According to r²SCAN, Co at the fcc Cu Σ5 (310)[001] symmetric tilt GB (substitutional at a Cu site 1.6 Å from the GB plane, one solute per 0.81 nm²) (remark: this method missed its lab check) has a segregation energy from substitutional solution in bulk copper (negative when the solute is bound) of 0.03 eV.
According to r²SCAN, Bi at the coincidence interface of Cu(111) with Ti-terminated TiN(111) (substituting for Cu 1.1 Å from the interface plane, one solute atom per 0.66 nm², matched at 4:3 surface cells, rotated by 30°, TiN strained by -2.4% and -2.4%) (remark: not checked against measurements; an idealized interface, with no sites tried inside the TiN) has a segregation energy from substitutional solution in bulk copper (negative when the solute is bound) of -0.35 eV.